Calculated properties

revPBE gives RuIr(100) in C2/m, No. 12 (13.2 Å film) a mean density of states in a window of roughly ±0.2 eV centred on E_F of 1.060 states/eV per atom. PBEsol gives Ti4CdAlC2(11-20) in P-6m2, No. 187 (6.1 Å film) a mean density of states in a window of roughly ±0.2 eV centred on E_F of 0.884 states/eV per atom. vdW-DF-cx gives a (11-20)-oriented slab of HfWC (about 8 Å thick) a mean density of states in a window of roughly ±0.2 eV centred on E_F of 0.698 states/eV per atom. PBEsol gives the (001) surface of Ta2C (tantalum hemicarbide) in Pbcn, No. 60 (8.1 Å film) a mean density of states in a window of roughly ±0.2 eV centred on E_F of 0.755 states/eV per atom. PBE predicts that Ba3Al2Si2 in Immm, No. 71 has a mean density of states in a window of roughly ±0.2 eV centred on E_F of 0.481 states/eV per atom. r2SCAN+SOC predicts that CaPtGa(010) in Pnma, No. 62 (6.6 Å film) (remark: doubtful) has a mean density of states in a window of roughly ±0.2 eV centred on E_F of 0.460 states/eV per atom. LDA (VWN) gives a 2D form of 1T-titanium diselenide in P-3m1, No. 164 (3 layers) a mean density of states in a window of roughly ±0.2 eV centred on E_F of 0.317 states/eV per atom. PBE+SOC gives rock-salt lanthanum monosulfide in Fm-3m, No. 225 a mean density of states in a window of roughly ±0.2 eV centred on E_F of 0.564 states/eV per atom and an average v_F of 6.982 10⁵ m/s.